{"formula": "Ru2IrNiSi8", "sg": "R3m, #160", "xc": "SevenNet-l3i5 (machine-learned potential)", "formation energy [eV/atom]": -0.42}
{"formula": "lanthanum strontium aluminate", "sg": "I4mm, #107", "xc": "HSE06@PBE", "computed smallest direct gap [eV]": 5.213}
{"formula": "FeRhNi2", "sg": "Pmm2, #25", "xc": "MACE-MPA-0 (machine-learned potential)", "remark": "without LO-TO splitting", "highest zone-center phonon [cm-1]": 245}
{"formula": "Cs4HFCl2", "sg": "Cmmm, #65", "xc": "SevenNet-0 (machine-learned potential)", "remark": "without LO-TO splitting", "highest zone-center phonon [cm-1]": 684}